Calculated properties

Cs3 P11 (space group R32) by r2SCAN+rVV10 => density 2.51 g/cc, formation energy with respect to competing phases 56 meV atom⁻¹, crystal binding energy relative to isolated atoms 3.31 eV per atom
KTaO2 (space group R-3m) by r2SCAN+rVV10 => density 8.40 g/cc, formation energy with respect to competing phases 147 meV atom⁻¹, crystal binding energy relative to isolated atoms 6.08 eV per atom
As1 Ir1 Mg1 (space group P4/nmm) by DFT-r2SCAN => density 9.46 g/cc, formation energy with respect to competing phases 151 meV atom⁻¹, crystal binding energy relative to isolated atoms 4.31 eV per atom, total density of states (TDOS) at E$_F$ 0.40 per eV per atom
B3 Pt1 (space group I4/mmm) by DFT-PBE => density 9.18 g/cc, crystal binding energy relative to isolated atoms 5.72 eV per atom, total density of states (TDOS) at E$_F$ 0.37 per eV per atom
Bi1 Na1 O4 Zn1 (space group Pc) by DFT-r2SCAN => density 6.00 g/cc, crystal binding energy relative to isolated atoms 3.56 eV per atom
LaOF (space group Pnma) by DFT-r2SCAN => density 6.50 g/cc, formation energy with respect to competing phases 36 meV atom⁻¹, crystal binding energy relative to isolated atoms 6.67 eV per atom [lab value: LaOF (CaF2 type, Fm-3m): density = 6 g/cm³ (X-ray density from lattice constants, X-ray diffraction)]
cubic magnesium hexafluorozirconate by DFT-r2SCAN => density 3.00 g/cc, crystal binding energy relative to isolated atoms 5.55 eV per atom
YPaPt2 (space group Pmma) by DFT-r2SCAN => density 13.29 g/cc, crystal binding energy relative to isolated atoms 6.64 eV per atom, total density of states (TDOS) at E$_F$ 0.805 per eV per atom
Br5 Pd1 Rb2 (space group P4/mmm) by HSEsol => density 4.09 g/cc, formation energy with respect to competing phases 12 meV atom⁻¹
N2 Sr3 Te1 (space group P2$_1$/m) by DFT-r2SCAN => density 4.57 g/cc, formation energy with respect to competing phases 131 meV atom⁻¹, crystal binding energy relative to isolated atoms 3.91 eV per atom, total density of states (TDOS) at E$_F$ 0.23 per eV per atom
Cs2AgMnTe4 (space group I-4m2) by r2SCAN+rVV10 => density 5.51 g/cc, crystal binding energy relative to isolated atoms 3.04 eV per atom, total density of states (TDOS) at E$_F$ 0.09 per eV per atom
CuMn2F6 (space group P21/c) by r2SCAN+U => density 4.22 g/cc, formation energy with respect to competing phases 2 meV atom⁻¹
elpasolite CLLB by r2SCAN+rVV10 => density 4.22 g/cc, crystal binding energy relative to isolated atoms 3.74 eV per atom [lab value: Cs2LiLaBr6 (elpasolite, Fm-3m): density = 4.1 g/cm³ (approximate value, Ce-doped)]
LiMnGeF7 (space group P3) by r2SCAN+rVV10 => density 3.99 g/cc, crystal binding energy relative to isolated atoms 4.42 eV per atom
Co1 Fe1 Rh1 Zn1 (space group F$\bar{4}$3m) by DFT-r2SCAN => density 9.45 g/cc, formation energy with respect to competing phases 104 meV atom⁻¹, crystal binding energy relative to isolated atoms 4.30 eV per atom, total density of states (TDOS) at E$_F$ 0.50 per eV per atom
Cl4 Mn1 Tl1 (space group R$\bar{3}$) by DFT-r2SCAN => density 4.11 g/cc, formation energy with respect to competing phases 6 meV atom⁻¹, crystal binding energy relative to isolated atoms 3.06 eV per atom
Cl9 Cs3 W2 (space group R3m) by DFT-PBE => density 4.07 g/cc, formation energy with respect to competing phases 19 meV atom⁻¹, crystal binding energy relative to isolated atoms 3.67 eV per atom
Co1 Er2 O14 Pa4 (space group C2/m) by r2SCAN+U => density 9.76 g/cc
Ba2 H1 O3 Sc1 (space group I4mm) by DFT-r2SCAN => density 5.22 g/cc, crystal binding energy relative to isolated atoms 5.50 eV per atom
H4 In1 Pd2 Sr2 (space group Immm), non-spin-polarized by DFT-r2SCAN => density 5.76 g/cc, crystal binding energy relative to isolated atoms 3.20 eV per atom, total density of states (TDOS) at E$_F$ 0.303 per eV per atom
C2 Cr1 Mn2 (space group Pnma), non-spin-polarized by DFT-PBE => density 7.32 g/cc, crystal binding energy relative to isolated atoms 5.58 eV per atom, total density of states (TDOS) at E$_F$ 0.794 per eV per atom
Fe3 In1 V2 (space group P$\bar{3}$m1) by DFT-PBEsol => density 8.53 g/cc, total density of states (TDOS) at E$_F$ 0.79 per eV per atom
mercury (space group P6/mmm), non-spin-polarized by DFT-PBE => density 11.26 g/cc, crystal binding energy relative to isolated atoms 0.18 eV per atom, total density of states (TDOS) at E$_F$ 0.14 per eV per atom [lab value: Hg (solid, R-3m): density = 14.2 g/cm³ (solid), cohesive energy = 0.65 eV per atom (0 K)]
B4 Mn1 Th1 (space group Cmmm) by DFT-r2SCAN => density 8.50 g/cc, formation energy with respect to competing phases 13 meV atom⁻¹, crystal binding energy relative to isolated atoms 6.21 eV per atom, total density of states (TDOS) at E$_F$ 0.28 per eV per atom